Computed values

DFT-HSE06 predicts that the Au(i) defect in glassy Al20La20O60 (averaged over sites) (remark: this method missed its lab check; a learned potential made the glass; only 3 of 6 sites gave a value; often inside a band) has a vertical transition level (+2 → +3) relative to the valence band maximum of -0.46 eV and a vertical charge transition level below the CBM, charge +2 to +3 of 5.66 eV.

r²SCAN+rVV10 shifted to the HSE06 gap predicts that Fe4Te3Se [Cmm2, No. 35] has a RI (long-wavelength limit) of 3.22, an optical permittivity ε_opt of 10.4, a refractive index n (λ = 589 nm) of 4.20, a double refraction at long wavelengths of 0.644, an optical anisotropy Δn (589 nm) of 1.498 and a direct absorption edge (α = 1 μm⁻¹) of 1.61 eV.

DFT-r2SCAN predicts that Sr4MgAg [P21/m, No. 11] has a plasma frequency ω_p of 2.31 eV, a Fermi-surface rms average of v_F of 3.24 ×10⁵ m/s, a bulk resistivity × electron mean free path of 32.4 ×10⁻¹⁶ Ω m², an ω_p,min of 2.01 eV, a largest principal plasma frequency of 2.51 eV and a resistivity × MFP along the best axis of 27.2 ×10⁻¹⁶ Ω m².

DFT-HSE06 gives the V(O) defect in monoclinic Ba2MgSi2O7 (site (0.2, 0.16, 0.77), multiplicity 8, Wyckoff letter f) a (2+/0) defect level above the top of the valence band of 3.26 eV and a (2+/0) defect level below the bottom of the conduction band of 2.99 eV.

r²SCAN with HSE06 band edges predicts that the Zn(i) defect in inverse spinel Zn2SnO4 [Imma, No. 74] (Δμ at the growth limit of lowest defect ΔH_f) (remark: further charges may be stable) has a formation energy at the VBM for charge state +1 of -0.34 eV.

r²SCAN+rVV10 gives Tl3SmBi2Se6 [C2/m, No. 12] (remark: 4f levels left out) a calculated band-gap energy (incl. SOC) of 0.57 eV and a calculated spin-orbit-corrected direct band-gap energy of 0.97 eV.

DFT-r2SCAN predicts that La4Os6O19 [I23, No. 197] has an electric field gradient V_zz at Os of 20.1 ×10²¹ V/m² and an asymmetry parameter of the electric field gradient at Os of 0.90.

r²SCAN+SOC gives MnVTe4 [P2/m, No. 10] a manganese orbital moment m_orb for the [1 0 −0.71] spin direction of 0.060 μ_B, a vanadium orbital moment m_orb for the [1 0 −0.71] spin direction of -0.044 μ_B and an orbital magnetic moment of manganese with spins along the b axis of 0.065 μ_B.